First-principles data

orthorhombic TiAuZnSi in Pmmm
functional: PBEsol
E<sub>f</sub>: -0.4 eV/atom

rhombohedral GaSCl in R3m
functional: r²SCAN+rVV10
atomic volume: 23 Å3/atom

tetragonal CuAl in P4mm
functional: AM05
density of states within about 0.2 eV of the Fermi energy: 0.307 states/eV per atom

orthorhombic K<sub>2</sub>Li<sub>4</sub>BiSb in Pmm2, -1.5% uniaxial strain along [001]
functional: HSE06
calculated E<sub>g</sub> (direct): 1.118 eV
E<sub>strained</sub> − E<sub>unstrained</sub>: 0.248 meV atom⁻¹
σ (uniaxial, tension positive): -0.191 GPa

LaRh2P2 in I4/mmm
functional: PBEsol
K<sub>0</sub>: 105 GPa

cubic ordered Cd<sub>0.25</sub>Zn<sub>0.75</sub>Se in P-43m
functional: r²SCAN+D4
remark: doubtful: it includes the strain energy of another functional's geometry
E<sub>f</sub>: -0.8 eV/atom

orthorhombic BaTiMnAs<sub>2</sub>O in Pmmm
functional: HISS
density of states within about 0.4 eV of the Fermi energy: 0.126 states/eV per atom
spin polarization ratio near the Fermi energy: 6.41 %
maximum atom-resolved spin moment: 4.154 Bohr magnetons

trigonal Li<sub>2</sub>TiN<sub>2</sub> in P-3m1, +1.2% uniaxial strain along [1-100]
functional: LDA+U
remark: without LO-TO splitting
top zone-centre optical mode: 694 1/cm

tetragonal Mg<sub>2</sub>CdZnO<sub>4</sub> in I-42m
functional: PBE0
atomic volume: 13 Å3/atom

tetragonal LiTi<sub>2</sub>As<sub>3</sub> in P-4m2
functional: PET-OMat-S (machine-learned potential)
single-crystal elastic constant C44: 27.02 GPa
Poisson's ratio ν<sub>H</sub> in the Hill approximation: 0.310
speed of sound (longitudinal, polycrystalline): 5.177 km/s
shear sound speed (polycrystalline): 2.719 km/s
Debye temperature from elastic constants: 354.9 K

cubic MgYPdCu in F-43m
functional: PET-OMAD-S (machine-learned potential)
K<sub>0</sub>: 83 GPa

TiGaAl in P-6m2
functional: PBEsol
resistivity–mean free path product in the basal plane: 15.36 10⁻¹⁶ Ω m²
ρλ along the c-axis: 7.514 10⁻¹⁶ Ω m²

rhombohedral ordered Sn<sub>0.25</sub>Ge<sub>0.375</sub>Si<sub>0.375</sub> in R3m
functional: SevenNet-0 (machine-learned potential)
K<sub>0</sub>: 53 GPa

rhombohedral Ga<sub>3</sub>AlAs<sub>2</sub>Sb<sub>2</sub> in R3m
functional: HSE06
calculated E<sub>g</sub> (direct): 0.266 eV

tetragonal ZrO<sub>2</sub>, +3% shear strain between [100] and [001]
functional: PBEsol
E<sub>strained</sub> − E<sub>unstrained</sub>: 0.996 meV atom⁻¹
shear stress: 0.918 GPa

cubic Rb<sub>6</sub>OTe<sub>2</sub> in Fm-3m
functional: PBEsol
lowest optical phonon frequency at Γ (imaginary shown as negative): 26.84 1/cm
mean electronic dielectric constant ε<sub>∞</sub>: 4.416
mean long-wavelength refractive index: 2.102
optical birefringence (extraordinary minus ordinary): 0.000